Compound	Space group	Case	Method	Result
Gd2Mo2C3 (gadolinium molybdenum carbide)	C2/m	-	r2SCAN	reflectance at 450 nm 41 %; reflectance at 550 nm 43 %; reflectance at 633 nm 47 %; reflectance at 650 nm 48 %
tetragonal TlInSe2	I4/mcm	-	r2SCAN + SOC	spin splitting of the valence band 0.00 meV; α (VB spin splitting) 0.00 eV Å; spin splitting of the conduction band 0.00 meV; CB spin-splitting coefficient α 0.00 eV Å
perovskite strontium ferrate(IV)	-	-	r2SCAN+U	colour parameter L* 56; CIE a* 1; b* -13; CIELAB chroma C* 14
La2Ru3PtGe4 (lanthanum ruthenium platinum germanide)	P-4m2	ruthenium-99 Mössbauer spectra	r2SCAN	average isomer shift relative to Ru metal -0.48 mm/s
MgCuAu2 intermetallic	P4/mmm	-	r2SCAN	ħω_p 8.49 eV; root mean square (RMS) electron velocity on the Fermi surface 12.3 ×10⁵ m/s; λ × ρ0 8.65 ×10⁻¹⁶ Ω m²; lowest Drude plasma frequency 7.64 eV; largest principal plasma frequency 8.89 eV; figure of merit ρλ along the optimal transport axis 8.04 ×10⁻¹⁶ Ω m²
CaSbTe2	P4/mmm	-	r2SCAN+rVV10	interband part of Im ε(ω) at a photon energy of 0.5 eV 19; interband part of Im ε(ω) at a photon energy of 0.75 eV 4.1; interband part of Im ε(ω) at a photon energy of 1 eV 1.4; interband part of Im ε(ω) at a photon energy of 1.25 eV 0.57; interband part of Im ε(ω) at a photon energy of 1.5 eV 0.46; interband part of Im ε(ω) at a photon energy of 2 eV 6.1
AgSnF5 (silver tin fluoride)	C2/c	-	r2SCAN	E(VB) − E(VB−1) 0.00 eV
IrCuZnGa intermetallic	I-4m2	-	r2SCAN	DOS at the Fermi level (SOC included) 0.30 per eV per atom
ZrF4 (zirconium tetrafluoride)	P42/m	-	r2SCAN	E(VB) − E(VB−1) 0.00 eV
Li2CaTiO4 (lithium calcium titanium oxide)	I-42m	-	r2SCAN	lithium electric field gradient (Vzz) 0.30 ×10²¹ V/m²; quadrupole asymmetry parameter for lithium 0.00; Li quadrupolar coupling magnitude 0.291 MHz; highest pure quadrupole resonance frequency of lithium 0.145 MHz; calcium electric field gradient (Vzz) 1.69 ×10²¹ V/m²; quadrupole asymmetry parameter for calcium 0.00
Ti6InGe (titanium indium germanide)	Amm2	-	r2SCAN	mean atoms-in-molecules (AIM) charge on Ti 0.58 e; mean atoms-in-molecules (AIM) charge on In -1.66 e; mean atoms-in-molecules (AIM) charge on Ge -1.79 e
ZrCoP (zirconium cobalt phosphide)	P63/mmc	-	r2SCAN	interband ε2 averaged over 800–2500 nm 27
KLiTiTe3 (potassium lithium titanium telluride)	P21/m	-	r2SCAN+rVV10	electron effective mass along the b axis 0.46 m_e; electron effective mass along the a axis 1.4 m_e; out-of-plane (⊥ ab) electron effective mass m* 28 m_e
C2H8AgN2O4Re	P-1	-	HSE06	theoretical band-gap energy 3.88 eV
C16H21N3	Cc	-	r2SCAN+rVV10	occupation n_2p per C atom 2.8; centroid of the occupied C 2p PDOS (E_VBM = 0) -5.00 eV; occupation n_1s per H atom 0.7; centroid of the occupied H 1s PDOS (E_VBM = 0) -5.30 eV; occupation n_2p per N atom 3.5; centroid of the occupied N 2p PDOS (E_VBM = 0) -3.72 eV
TlPa2Cl8 (thallium protactinium chloride)	P-1	-	r2SCAN+rVV10	mean atoms-in-molecules (AIM) charge on Tl 0.81 e; mean atoms-in-molecules (AIM) charge on Pa 2.39 e; mean atoms-in-molecules (AIM) charge on Cl -0.70 e